{"formula": "Si", "sg": "Fd-3m", "case": "As on Si's site at the perfect screw dislocation, Burgers vector 1/2⟨110⟩, line along ⟨110⟩, core structure: glide set, reconstructed with a double period, one defect per 15.4 Å of line", "xc": "r2SCAN", "d_min(As–X) in bulk, X = any neighboring atom, charge state +1 [Å]": 2.42, "Löwdin partial charge of As in the bulk for the +1 charge state [e]": 0.04}